DFT results

amorphous InGaZnO4 of low density (5.53 g/cm³), Zn atom (neighbours O at 1.93, 1.95, 1.97 and 2.01 Å; nearest metal In at 3.11 Å; 2.96 Å from the defect) at interstitial H (charge 0; as H on metal; nearest metals In at 2.1 Å, In at 2.7 Å, In at 2.8 Å, Zn at 3.0 Å and In at 3.4 Å)
functional: LAK on r2SCAN geometries
remark: a learned potential made the glass; this form is never the stable one in HSE06
s-projected atomic spin population (PAW sphere): -0.002 electrons
p-projected spin density integrated over the atomic PAW sphere: -0.003 electrons
on-site d spin population (PAW sphere): 0.003 electrons

amorphous In-Ga-Zn oxide (In:Ga:Zn = 4:1:1), O atom (neighbours Zn at 1.97 Å (which has 4 O), In at 2.09 Å (5 O), In at 2.09 Å (3 O); 3.5 Å from the defect) at an O vacancy holding one H (charge 0; as H on metal; the missing O was bonded to 1 In and 2 Ga; nearest metals In at 1.9 Å, Zn at 2.0 Å, In at 2.4 Å, In at 2.5 Å and Ga at 3.4 Å)
functional: LAK on r2SCAN geometries
remark: a learned potential made the glass; the structure isn't a minimum in HSE06; this form is never the stable one in HSE06
s-projected atomic spin population (PAW sphere): 0.004 electrons
p-projected spin density integrated over the atomic PAW sphere: 0.065 electrons